DFT results

Task: estimate the rev-vdW-DF2 result for the reaction CH2C(CH2)CH2O* → CH2C(CH2)CHO* + H* on Ru(0001) (remark: not checked against measurements).
Answer: ΔE of reaction with adsorbates at infinite separation -0.38 eV

Q: What does rev-vdW-DF2 give for the reaction Mo((CH3)3CN)2(N(CH3)2)2* → Mo(CH3C(CH2)(CH3)N)((CH3)3CN)(N(CH3)2)2* + H* on Mo(111) (remark: this method puts whole depositions too far uphill)?
A: The ΔE of reaction with adsorbates at infinite separation is -0.27 eV.

Task: estimate the ωB97M-V//r2SCAN+rVV10 result for the reaction O-H* + Ru(cymene)(chd) → O-Ru(chd)(cymene·H)* (Ru(cymene)(chd) = (1,3-cyclohexadiene)(p-cymene)ruthenium) at a full inhibitor layer of acetic acid (bound by AcOH + OH* → C2H3O2* + H2O; 0.7 per nm²) on amorphous SiO₂ with a methylated surface, used as a model of SiOCH, having 2.8 Si-CH₃ and 1.4 OH per square nanometer (surface cell area 1.45 nm²) (remark: not checked against measurements; one patch of a glass that a learned potential made; the slab may have a lower form).
Answer: ΔE_r for forming the adsorbed products from the non-interacting reactants 0.74 eV